Calculated properties

Crystal, Space group, Theory, Shear modulus (VRH average) [GPa], Aggregate Young's modulus Y (VRH) [GPa], Elastic stiffness constant C11 [GPa], Elastic stiffness constant C12 [GPa], Elastic stiffness constant C13 [GPa], Elastic stiffness constant C33 [GPa]
Sc2AlN3, P-3m1, PET-MAD-S 1.6 (machine-learned potential), 163.9, 391.8, 445.3, 112.5, 82.48, 484.3